With HSE06 on r2SCAN geometries, we obtain for an O atom (bonded to 3 Ga; 2.23 Å from the defect) at an O vacancy holding one H (charge +1; as H on metal; the missing O was bonded to 1 In and 2 Ga; nearest metals Ga at 1.7 Å, In at 2.1 Å, Ga at 2.3 Å, Ga at 3.2 Å and Ga at 3.4 Å) in amorphous oxide of In and Ga in the atomic ratio 1:5 (remark: such values missed their lab check; a learned potential made the glass) a quadrupole coupling C_Q of ¹⁷O of 5.69 MHz.